Calculated properties

P(Te) in CuInSTe [Cc] (site fraction 1/8) was studied in DFT-r2SCAN, where its substitution energy equals 0.70 eV.
Rh(Fe) in FeCo2Ga [Fm-3m] (site fraction 1/8) was studied in optPBE-vdW (remark: doubtful: it includes the strain energy of another functional's geometry), where its substitution energy equals 0.70 eV.